Calculated properties

DFT (r2SCAN) run on Y2RuO4F (I4/m) finished: atomic volume = 13.0 Å³/atom